DFT results

According to HISS, V_O defect in the interface region of a-Al2O3 on a-SiO2 (0.6 Å into the amorphous Al2O3 from interface 1, at a site bonded to 1 Al + 1 Si) (remark: one site in one model; shallow levels aren't counted; a lower structure may be missing) has a stable charge with the Fermi level at the VBM of amorphous Al2O3 of 2 e and a stable charge with the Fermi level at the CBM of amorphous Al2O3 of 0.00 e.